First-principles data

formula & system & method & remark & 0 K dissociation energy [eV] \\
\hline
gas-phase fragmentation of the CoClBr⁻ anion to CoCl⁻ and atomic bromine & - & ωB97M-V//ωB97X-D3(BJ) & not checked against measurements & 4.75 \\
the gas-phase dissociation ICN⁻ → CN⁻ + I & parent molecule: cyanogen iodide & ωB97M-V//ωB97X-D3(BJ) & not checked against measurements & 0.95 \\
gas-phase fragmentation of the GeOF$_2$⁻ anion to GeF$_2$⁻ and atomic oxygen & - & ωB97M-V//ωB97X-D3(BJ) & not checked against measurements & 4.55 \\
the gas-phase dissociation La(iPrCp)3⁺ (rearranged) → La(iPrCp)2⁺ (rearranged) + iPrCp & - & ωB97M-V//ωB97X-D3(BJ) & not checked against measurements & 1.51 \\
gas-phase dissociation Ta(OMe)2⁻ → Ta(OMe) + OCH3⁻ & - & ωB97M-V//ωB97X-D3(BJ) & not checked against measurements; a ground state's spin is unsure & 4.25 \\
the gas-phase dissociation SiMeI3⁺ (rearranged) → SiMeI2 + I⁺ & - & ωB97M-V//ωB97X-D3(BJ) & not checked against measurements & 4.34 \\
gas-phase dissociation Cu(acac)⁻ → Cu⁻ + acac & acac: acetylacetonato & ωB97M-V//ωB97X-D3(BJ) & not checked against measurements & 2.62 \\
gas-phase dissociation IrMe(CO)2⁺ → Ir(CO)2 + CH3⁺ & - & ωB97M-V//ωB97X-D3(BJ) & not checked against measurements & 4.09 \\
gas-phase dissociation Pd(allyl)2⁻ → Pd(allyl)⁻ (rearranged) + allyl & - & ωB97M-V//ωB97X-D3(BJ) & not checked against measurements; the ion is at best metastable & 2.01 \\
gas-phase dissociation Mo(NtBu)2Br2⁺ → Mo(NtBu)2Br + Br⁺ & - & ωB97M-V//ωB97X-D3(BJ) & not checked against measurements & 6.96 \\
gas-phase dissociation SnCl3(NMe2)⁺ → SnCl3 + NMe2⁺ & - & ωB97M-V//ωB97X-D3(BJ) & not checked against measurements; a ground state's spin is unsure; the ion is taken intact, though it has a lower isomer & 3.02 \\
gas-phase dissociation Ir(Me-amd)(C2H4)2⁺ → Ir(Me-amd)(C2H4) + C2H4⁺ & Me-amd: N,N'-dimethylacetamidinato & ωB97M-V//ωB97X-D3(BJ) & not checked against measurements & 5.72 \\